Calculations on the removal of one surface atom as GeH3(g) on H-terminated Ge(110) (one H per top Ge atom) with 4.4 H per nm² additionally adsorbed (surface area of 1.36 nm² per cell) with rev-vdW-DF2//r2SCAN+rVV10 (remark: not checked against measurements; a rebuilt layer, which a real surface needn't reach; an upper bound) yield a removal energy (at the easiest site found, with any ligands taken from the surface) of 2.65 eV.
With HSE06//r2SCAN+rVV10, we obtain for the removal of one surface atom as SiCl4(g) on clean 4H-SiC(11-20) after uptake of 7.5 HCl/nm² (surface area of 1.07 nm² per cell) (remark: not checked against measurements; an upper bound) a removal energy (at the easiest site found, with any ligands taken from the surface) of 8.66 eV.